* amorphous In-Ga-Zn-O (In:Ga:Zn = 2:1:1), In atom (bonded to 5 O at 2.01 to 2.27 Å), defect-free, quenched sample 5: LAK on r²SCAN geometries (remark: such values missed their lab check, which had only other elements; a learned potential made the glass) ¹¹⁵In quadrupolar coupling constant C_Q -306 MHz
* low-density amorphous InGaZnO4 (4.75 g/cm³), In atom (bonded to 5 O; 3.21 Å from the defect) at interstitial H (charge -1; as H on metal; nearest metals Ga at 1.6 Å, In at 2.3 Å, Zn at 2.7 Å, Ga at 3.0 Å and Ga at 3.0 Å): LAK on r²SCAN geometries (remark: such values missed their lab check, which had only other elements; a learned potential made the glass; usually not the lowest form at this charge; includes a lasting rearrangement of the glass) ¹¹⁵In quadrupolar coupling constant C_Q -136 MHz
* amorphous In-Ga-Zn-O (In:Ga:Zn = 3:1:2), In atom (bonded to 5 O; 2.94 Å from the defect) at interstitial H (charge -1; as a hydroxyl; nearest metals Zn at 2.4 Å, Zn at 2.4 Å, In at 2.6 Å, In at 2.7 Å and In at 2.9 Å): LAK on r²SCAN geometries (remark: such values missed their lab check, which had only other elements; a learned potential made the glass; the structure isn't a minimum in HSE06; it may ionize in a larger cell; metals trap two of the electrons, and in HSE06 such forms are almost never as stable as charge +1; includes a lasting rearrangement of the glass) ¹¹⁵In quadrupolar coupling constant C_Q -95 MHz
* amorphous In-Zn-O with In:Zn = 1:1, In atom (with a share of the trapped electrons; neighbours O at 2.07, 2.22, 2.23 and 2.27 Å; nearest metal Zn at 2.80 Å; 3.29 Å from the defect) at interstitial H (charge -1; as a hydroxyl; nearest metals In at 2.6 Å, In at 2.7 Å, In at 2.7 Å, Zn at 2.9 Å and Zn at 3.1 Å): r2SCAN (remark: such values missed their lab check, which had only other elements; a learned potential made the glass; metals trap two of the electrons, and in HSE06 such forms are almost never as stable as charge +1; includes a lasting rearrangement of the glass) ¹¹⁵In quadrupolar coupling constant C_Q -125 MHz, η (EFG) 0.37
* In2O3 in the amorphous phase, In atom (bonded to 6 O at 2.10 to 2.38 Å), defect-free, quenched sample 4: LAK on r²SCAN geometries (remark: such values missed their lab check, which had only other elements; a learned potential made the glass; the sign means little, as η is near 1) ¹¹⁵In quadrupolar coupling constant C_Q -145 MHz
* amorphous In-Ga-Zn oxide (In:Ga:Zn = 2:1:2), In atom (bonded to 4 O at 2.00 to 2.11 Å) (the higher in coupling of 2 such), defect-free, quenched sample 1: r2SCAN (remark: such values missed their lab check, which had only other elements; a learned potential made the glass) ¹¹⁵In quadrupolar coupling constant C_Q -190 MHz, η (EFG) 0.79
* amorphous In-Ga-Zn-O (In:Ga:Zn = 5:1:3), In atom (bonded to 6 O at 2.16 to 2.28 Å), defect-free, quenched sample 1: LAK on r²SCAN geometries (remark: such values missed their lab check, which had only other elements; a learned potential made the glass) ¹¹⁵In quadrupolar coupling constant C_Q -143 MHz
* amorphous In-Ga-Zn-O (In:Ga:Zn = 2:3:1), In atom (bonded to 6 O; 3.57 Å from the defect) at an O vacancy holding two H (charge 0; as two H on metals; the missing O was bonded to 1 In and 2 Ga; nearest metals Ga at 1.8 Å, In at 2.1 Å, Ga at 2.5 Å, Zn at 3.3 Å and Ga at 3.4 Å): r2SCAN (remark: such values missed their lab check, which had only other elements; a learned potential made the glass) ¹¹⁵In quadrupolar coupling constant C_Q 119 MHz, η (EFG) 0.72
* amorphous In-Ga-Zn-O (In:Ga:Zn = 5:1:6), In atom (bonded to 5 O; 3.27 Å from the defect) at interstitial H (charge -1; as H on metal; nearest metals In at 1.9 Å, Zn at 1.9 Å, Zn at 3.0 Å, In at 3.1 Å and In at 3.3 Å): HSE06 on r²SCAN geometries (remark: such values missed their lab check, which had only other elements; a learned potential made the glass; usually not the lowest form at this charge) ¹¹⁵In quadrupolar coupling constant C_Q -103 MHz
* amorphous In-Ga-O with In:Ga = 3:1, In atom (with a share of the trapped electrons; neighbours O at 2.07, 2.09 and 2.20 Å; nearest metal In at 2.71 Å; 3.1 Å from the defect) at an O vacancy holding one H (charge -1; as H on metal; the missing O was bonded to 3 In and 1 Ga; nearest metals In at 2.0 Å, Ga at 2.1 Å, In at 2.5 Å, In at 3.3 Å and In at 3.6 Å): HSE06 on r²SCAN geometries (remark: such values missed their lab check, which had only other elements; a learned potential made the glass; it may ionize in a larger cell; metals trap two of the electrons, and in HSE06 such forms are almost never as stable as charge +1; includes a lasting rearrangement of the glass) ¹¹⁵In quadrupolar coupling constant C_Q 298 MHz, η (EFG) 0.29
* amorphous In-Ga-Zn-O (In:Ga:Zn = 1:4:1), In atom (bonded to 6 O; 3.38 Å from the defect) at interstitial H (charge -1; as H on metal; nearest metals Ga at 1.6 Å, Ga at 2.2 Å, Ga at 3.2 Å, Ga at 3.3 Å and In at 3.4 Å): LAK on r²SCAN geometries (remark: such values missed their lab check, which had only other elements; a learned potential made the glass; usually not the lowest form at this charge; includes a lasting rearrangement of the glass) ¹¹⁵In quadrupolar coupling constant C_Q -338 MHz
* amorphous In-Ga-O with In:Ga = 1:1, In atom (bonded to 6 O; 3.50 Å from the defect) at an O vacancy holding two H (charge +2; as one H on metal and a hydroxyl; the missing O was bonded to 1 In and 2 Ga; nearest metals Ga at 1.8 Å, Ga at 1.9 Å, In at 2.4 Å, Ga at 3.4 Å and In at 3.8 Å): r2SCAN (remark: such values missed their lab check, which had only other elements; a learned potential made the glass) ¹¹⁵In quadrupolar coupling constant C_Q 163 MHz, η (EFG) 0.12
* amorphous In-Ga-Zn-O (In:Ga:Zn = 3:1:1), In atom (bonded to 6 O; 3.27 Å from the defect) at interstitial H (charge -1; as a hydroxyl; nearest metals In at 2.7 Å, In at 2.7 Å, In at 3.0 Å, In at 3.3 Å and In at 3.5 Å): LAK on r²SCAN geometries (remark: such values missed their lab check, which had only other elements; a learned potential made the glass; it may ionize in a larger cell; metals trap two of the electrons, and in HSE06 such forms are almost never as stable as charge +1) ¹¹⁵In quadrupolar coupling constant C_Q 195 MHz
* amorphous In-Ga-Zn-O (In:Ga:Zn = 1:2:1), In atom (bonded to 5 O; to 6 O without the defect; 3.68 Å from the defect) at an O vacancy holding one H (charge -1; as H on metal; the missing O was bonded to 3 In and 1 Ga; nearest metals Ga at 2.3 Å, In at 2.3 Å, In at 2.4 Å, In at 2.5 Å and Zn at 3.1 Å): HSE06 on r²SCAN geometries (remark: such values missed their lab check, which had only other elements; a learned potential made the glass; it may ionize in a larger cell; metals trap two of the electrons, and in HSE06 such forms are almost never as stable as charge +1; includes a lasting rearrangement of the glass) ¹¹⁵In quadrupolar coupling constant C_Q -191 MHz
* amorphous In-Ga-Zn-O (In:Ga:Zn = 4:2:3), In atom (bonded to 5 O; 3.10 Å from the defect) at interstitial H (charge +1; as a hydroxyl; nearest metals Zn at 2.5 Å, In at 2.6 Å, In at 2.9 Å, In at 3.1 Å and Ga at 3.2 Å): LAK on r²SCAN geometries (remark: such values missed their lab check, which had only other elements; a learned potential made the glass) ¹¹⁵In quadrupolar coupling constant C_Q -325 MHz
* amorphous In-Ga-Zn-O (In:Ga:Zn = 2:2:1), In atom (bonded to 5 O at 2.02 to 2.46 Å), defect-free, quenched sample 5: HSE06 on r²SCAN geometries (remark: such values missed their lab check, which had only other elements; a learned potential made the glass; the sign means little, as η is near 1) ¹¹⁵In quadrupolar coupling constant C_Q -225 MHz
* amorphous In-Ga-Zn-O (In:Ga:Zn = 1:1:2), In atom (bonded to 5 O at 2.03 to 2.45 Å), defect-free, quenched sample 6: HSE06 on r²SCAN geometries (remark: such values missed their lab check, which had only other elements; a learned potential made the glass) ¹¹⁵In quadrupolar coupling constant C_Q -263 MHz
* amorphous In-Ga-Zn-O (In:Ga:Zn = 1:3:2), In atom (bonded to 4 O and 1 H; to 5 O without the defect; 1.98 Å from the defect) at an O vacancy holding one H (charge +1; as H on metal; the missing O was bonded to 2 In, 1 Ga and 1 Zn; nearest metals Ga at 1.7 Å, In at 2.1 Å, In at 2.6 Å, Zn at 2.6 Å and Ga at 3.7 Å): HSE06 on r²SCAN geometries (remark: such values missed their lab check, which had only other elements; a learned potential made the glass) ¹¹⁵In quadrupolar coupling constant C_Q -354 MHz
* amorphous In-Ga-Zn oxide (In:Ga:Zn = 10:1:1), In atom (bonded to 7 O; to 6 O without the defect; 3.81 Å from the defect) at an O vacancy (charge 0; the missing O was bonded to 3 In; nearest metals In at 1.9 Å, In at 2.0 Å, In at 2.3 Å, In at 3.5 Å and In at 3.8 Å): LAK on r²SCAN geometries (remark: such values missed their lab check, which had only other elements; a learned potential made the glass; it may ionize in a larger cell; the sign means little, as η is near 1) ¹¹⁵In quadrupolar coupling constant C_Q 144 MHz
* amorphous In-Zn oxide (In:Zn = 1:2), In atom (bonded to 6 O; 3.70 Å from the defect) at interstitial H (charge -1; as H on metal; nearest metals Zn at 1.6 Å, In at 2.0 Å, Zn at 2.3 Å, Zn at 2.8 Å and In at 3.3 Å): LAK on r²SCAN geometries (remark: such values missed their lab check, which had only other elements; a learned potential made the glass; usually not the lowest form at this charge) ¹¹⁵In quadrupolar coupling constant C_Q -220 MHz
* amorphous In-Ga-Zn-O (In:Ga:Zn = 4:1:1), In atom (bonded to 6 O; 3.75 Å from the defect) at an O vacancy (charge +2; the missing O was bonded to 4 In; nearest metals In at 2.2 Å, In at 2.2 Å, In at 2.7 Å, In at 3.4 Å and In at 3.7 Å): HSE06 on r²SCAN geometries (remark: such values missed their lab check, which had only other elements; a learned potential made the glass; includes a lasting rearrangement of the glass; the sign means little, as η is near 1) ¹¹⁵In quadrupolar coupling constant C_Q 219 MHz
* amorphous In-Ga-Zn-O (In:Ga:Zn = 3:2:1), In atom (neighbours O at 2.06, 2.17, 2.22, 2.24 and 2.40 Å; H at 1.80 Å; nearest metal Ga at 3.20 Å; 1.8 Å from the defect) at an O vacancy holding one H (charge +1; as H on metal; the missing O was bonded to 2 In and 2 Ga; nearest metals In at 2.0 Å, Ga at 2.3 Å, In at 2.3 Å, Ga at 2.4 Å and In at 2.9 Å): HSE06 on r²SCAN geometries (remark: such values missed their lab check, which had only other elements; a learned potential made the glass) ¹¹⁵In quadrupolar coupling constant C_Q -352 MHz, η (EFG) 0.88
* amorphous In-Ga oxide (In:Ga = 1:2), In atom (with a share of the trapped electrons; neighbours O at 2.12, 2.17, 2.26 and 2.37 Å; nearest metal In at 2.77 Å; 2.68 Å from the defect) at interstitial H (charge -1; as a hydroxyl; nearest metals Ga at 2.3 Å, Ga at 2.5 Å, In at 2.7 Å, Ga at 2.9 Å and In at 3.1 Å): HSE06 on r²SCAN geometries (remark: such values missed their lab check, which had only other elements; a learned potential made the glass; metals trap two of the electrons, and in HSE06 such forms are almost never as stable as charge +1) ¹¹⁵In quadrupolar coupling constant C_Q 278 MHz, η (EFG) 0.51
* amorphous In-Zn oxide (In:Zn = 2:1), In atom (bonded to 6 O at 2.05 to 2.37 Å), defect-free, quenched sample 1: r2SCAN (remark: such values missed their lab check, which had only other elements; a learned potential made the glass; the sign means little, as η is near 1) ¹¹⁵In quadrupolar coupling constant C_Q 225 MHz, η (EFG) 0.98